DFT results

Formula  Space group  System  Theory  Remark  Result  measured
BaIrZr  P4/nmm  (100) surface, 14.0 Å slab  DFT-r2SCAN  -  E_surf 1.03 J/m²  -
BiCl6Li2Rb  R-3  -  HISS  -  calculated E_g (direct) 5.175 eV; harmonic average of the effective mass of holes over crystal directions 4.303 m0  -
Zr2Nb2Pd  I4/mmm  neutral Zr vacancy, 25-atom cell  rSCAN  -  near-Fermi-level density of states (DOS, window half-width ≈ 0.4 eV) 0.903 states/eV per atom  -
Bi2PdY  P4/nmm  -  DFT-PBEsol  -  V/N 24.4 Å³/atom  -
Ge2HfSi6Ti3  C2  -  SOGGA11  -  near-Fermi-level density of states (DOS, window half-width ≈ 0.4 eV) 0.359 states/eV per atom  -
Mn2SeSO8  Amm2  -  SevenNet-l3i5 (machine-learned potential)  -  B_0 53 GPa  -
Rh3Ta  -  film with its surfaces parallel to the (0001) planes, thickness ≈ 11 Å, Co substituted for the outermost Rh  DFT-PBEsol  -  work function 4.76 eV  -
Al4In2PSb5  P1  neutral In-on-Sb antisite defect (InSb) (site 3 of 5), 24-atom supercell, elemental reference states  BEEF-vdW  doubtful: it includes the strain energy of another functional's geometry  formation energy E_f 1.94 eV  -
HfIn2O7Si  Cm  (010) surface, 13.2 Å slab  HISS  -  calculated E_g (direct) 5.161 eV  -
YIr2GaSi  P4/nmm  (100) surface, 10.2 Å film  DFT-PBEsol  -  work function 4.25 eV  -
Ta2CN  Cmc21  (110) surface, 4.1 Å film  HSE03  -  calculated bandgap energy 0.00 eV  -
As2Li3Y  P-3m1  (10-10) surface, 10.9 Å slab  DFT-r2SCAN  -  E_surf 1.25 J/m²  -
AgPtY2  P4/mmm  -  DFT-r2SCAN  -  formation energy -0.83 eV atom⁻¹  -
CdO2Sn  Pm  neutral O vacancy defect (VO) (site 2 of 6), 24 atoms/cell  vdW-DF2  -  calculated widest DOS gap near the Fermi level E_F 0.470 eV; calculated E_gap (HOMO-LUMO) 0.470 eV  -
CsLiMnTe2  I-4m2  -  AM05  not the ground state  largest atomic spin magnetic moment 4.582 μ_B  -
GeScSe  P4/nmm  neutral native Se interstitial (Se_i), 24 atoms/cell  DFT-r2SCAN  -  near-Fermi-level density of states (DOS, window half-width ≈ 0.4 eV) 0.202 states/eV per atom  -
N3WY  C2/m  (010) surface, 7.1 Å slab  DFT-HSE06  -  calculated E_g (direct) 1.924 eV  -
potassium plumbate  Cmc2_1  N substitutional on O (NO) (next to 2 Pb), 1 out of 18  DFT-PBEsol  -  energy of substitution 4.72 eV  -
Sb2Sc6W  P31m  neutral Sb vacancy defect (VSb), 27 atoms/cell  vdW-DF3-opt1  -  calculated E_gap (HOMO-LUMO) 0.000 eV  -
tetragonal YNbO4  I41/a  (001) surface, 5.4 Å film  SCAN+rVV10  -  E_vac − E_CBM 2.81 eV  -
CuGaMn  P6_3/mmc  -  DFT-HSE06  -  near-Fermi-level density of states (DOS, window half-width ≈ 0.2 eV) 0.314 states/eV per atom; DOS spin polarization near E_F -39.49 %; largest atomic spin magnetic moment 4.184 μ_B  -
BiSb5Se3Te6  P3m1  neutral Bi-on-Se antisite defect (BiSe) (next to 6 Sb), 45 atoms/cell  r2SCAN+D3(BJ)  doubtful: the moment doesn't fit the electron count, so bands are partly filled on this k-mesh  calculated E_gap (HOMO-LUMO) 0.000 eV  -
Pd3NiSi4  Pm  neutral Ni-on-Pd antisite (site 3 of 3), 32-atom cell  r2SCAN+rVV10  -  near-Fermi-level density of states (DOS, window half-width ≈ 0.4 eV) 0.289 states/eV per atom  -
tetragonal Fe2B  I4/mcm  -  DFT-r2SCAN  -  formation energy -0.24 eV atom⁻¹  formation enthalpy -0.246 eV/atom (298 K)
AsCoO4  C2/m  free-standing 2D crystal, 2 layers thick  HSE06+D3  -  calculated bandgap energy 4.31 eV  -
Cl3CoCuI  P1  -  MACE-MPA-0 (machine-learned potential)  -  B_0 6 GPa  -
dititanium nitride  P-31m  (10-11) surface, 12.9 Å slab  HISS  -  near-Fermi-level density of states (DOS, window half-width ≈ 0.2 eV) 0.403 states/eV per atom  -
F6MoRa  R-3m  S substitutional on F (SF), 1 out of 18  DFT-PBEsol  -  total spin moment m_s of the cell 5 μ_B; largest atomic spin magnetic moment 1.203 μ_B  -
Al6SrZn2  P4/mmm  K substitutional on Sr (KSr), 1 out of 4  DFT-HSE06  -  energy of substitution 1.49 eV  -
Br4I2K2Ti  C2/m  (001) surface, 6.2 Å slab  MS0  doubtful: it includes the strain energy of another functional's geometry  E_surf 0.06 J/m²  -
As4CaY2Zr  P2/m  neutral Ca vacancy defect (VCa), 32-atom supercell, elemental reference states  DFT-HSE06  doubtful: it includes the strain energy of another functional's geometry  formation energy E_f 5.21 eV  -
LiZrSe2  P-3m1  -  r2SCAN+SOC  doubtful: it includes the strain energy of another functional's geometry  formation energy -1.56 eV atom⁻¹  -